Within GGA-PBEsol, LaAu$_{2}$Hg$_{2}$ in I4/mmm is found to have a wavenumber of the lowest-lying optical phonon at the Brillouin zone centre (negative if imaginary) of 42.50 cm^-1.
Hf$_{2}$VIn in P4/mmm (biaxially strained by +0.5% in the (001) plane) was studied in GGA-PBEsol, where its atomic volume equals 19.2 Å³ per atom.
W$_{5}$Co$_{2}$Ni$_{5}$ in C2/m was studied in GGA-PBEsol, where its computed band gap equals 0.00 eV.
YInOSe$_{2}$ in P4/nmm was studied in r²SCAN, where its lattice parameter along the a axis equals 3.968 Å, its c-axis lattice parameter equals 13.49 Å, its ρ equals 5.903 g/cm³ and its avg. NN distance r$_{NN}$ equals 2.460 Å.
Within N12, CsTlRuBr$_{6}$ in P4/nmm is found to have a net magnetization of 0.22 μ_B/atom.
Within GGA-PBEsol, Sc3GaAl4N8 in Cm (+2% biaxial strain in the (010) plane) is found to have a hole effective mass (harmonic mean over directions) of 1.179 m0, a strain energy per atom of 8.205 meV atom⁻¹ and an average in-plane normal stress (+ tensile, − compressive) of 5.754 GPa.
Within r²SCAN, Au$_{2}$CdSnS$_{4}$ in I-42m is found to have an atomic volume of 24.1 Å³ per atom.
Within MACE-MPA-0 (machine-learned potential), NbCo$_{3}$NiAg in Cm (42% unlike-species pairs, Cm ordering) is found to have an atomic volume of 12.8 Å³ per atom.
ScAgIn$_{2}$ in P4/mmm (33% unlike-species pairs, P4/mmm ordering) was studied in r²SCAN, where its density of states within about 0.4 eV of the Fermi energy equals 0.524 states/eV per atom.
Within PBEsol+DMFT, cubic cobalt(II) oxide in Fm-3m (biaxially strained by -1.6% in the (110) plane) (remark: not the ground state) is found to have a computed band gap of 3.75 eV.
Within MACE-MPA-0 (machine-learned potential), Ca$_{2}$LaAsO$_{6}$ in P2$_{1}$/c (remark: without LO-TO splitting) is found to have a maximum zone-center phonon frequency (no LO-TO splitting) of 664 cm^-1.
AlMo5 in Cmmm (-1.5% biaxial strain in the (010) plane) was studied in GGA-PBEsol, where its atomic volume equals 15.0 Å³ per atom.